HSE06 gives an O dangling bond (backed by one Si) with added CH3 near the interface of SiO2 on Si(001) (model 2) (3.8 Å into the amorphous SiO2 from interface 2) (remark: one site in one model; its depth differs with its charge; the site was built around H, so may be tight; a lower structure may be missing; not checked against measurements) a binding energy of CH3 (positive for bound) referenced to the free CH3 radical, E_F at the valence-band maximum of Si of 3.05 eV, a binding energy (positive if bound) relative to a free CH3 radical, Fermi level at mid-gap of Si of 2.49 eV and an E_b relative to an isolated CH3 radical (positive if bound), E_F at the conduction-band minimum of Si of 1.93 eV.